DFT results

CrRu<sub>4</sub>Al<sub>3</sub> (#123) by r2SCAN meta-GGA → ρλ product along the least favorable axis 66.9 ×10⁻¹⁶ Ω m²
ScNiZn2 (Cmcm) by r2SCAN meta-GGA → bare conduction-electron plasma energy E<sub>p</sub> 4.53 eV, smallest principal value of unscreened ħω_p 3.24 eV, ħω of the lowest plasmon 13.92 eV, quasi-static Q<sub>LSPR</sub> (−ε<sub>1</sub>/ε<sub>2</sub>) at 633 nm 0.04, total solar absorptance of an opaque surface 37 %, VLT (10 nm film) 21 %
K<sub>4</sub>TlF<sub>5</sub> (#71) by r2SCAN meta-GGA → average volume per atom 19.4 A^3/atom
Sc2PtSn2 (C2/m) by r2SCAN meta-GGA → calculated energy band gap 0.00 eV
KAg<sub>2</sub>PSe<sub>4</sub> (#121) by r2SCAN+rVV10 shifted to the HSE06 gap → calculated blueshift of the absorption onset from the bandgap 1.25 eV, optical absorption edge at 10 μm⁻¹ (direct transitions only) 2.86 eV, optical absorption coefficient for vertical transitions at a wavelength of 589 nm 0.060 per μm, theoretical maximum power conversion efficiency of a 0.5 μm thick solar cell from direct absorption 6.2 %
Ni<sub>7</sub>Au<sub>2</sub> (#162) by r2SCAN meta-GGA → total magnetic moment per atom 0.57 μB/atom
Nb<sub>6</sub>RuIr (#200) by r2SCAN meta-GGA → ΔH<sub>f</sub> -0.37 eV per atom
NbLi₂RbS₄ (I4̄2m) by r2SCAN+rVV10 shifted to the HSE06 gap → optical absorption edge at 1 μm⁻¹ (direct transitions only) 3.07 eV, calculated blueshift of the absorption onset from the bandgap 0.00 eV, optical absorption edge at 10 μm⁻¹ (direct transitions only) 3.32 eV, optical absorption coefficient for vertical transitions at a wavelength of 589 nm 0.00 per μm, theoretical maximum power conversion efficiency of a 0.5 μm thick solar cell from direct absorption 3.8 %
Sr<sub>3</sub>Ag<sub>4</sub>Si<sub>2</sub> (#12) by r2SCAN meta-GGA → ΔH<sub>f</sub> -0.33 eV per atom
Ba2FeF6 (Cmce) by r2SCAN+U → calculated smallest direct band-gap energy E<sub>g</sub>,dir 3.70 eV
CrBr<sub>2</sub>·2H<sub>2</sub>O (#12) by r2SCAN+U+rVV10 → average QTAIM atomic volume of Cr 11.5 Å3, average QTAIM atomic volume of O 17.5 Å3, average QTAIM atomic volume of H 2.1 Å3, average QTAIM atomic volume of Br 35.3 Å3
Pd12In3Sn (P4/mmm) by r2SCAN meta-GGA → ρλ product along the least favorable axis 13.7 ×10⁻¹⁶ Ω m²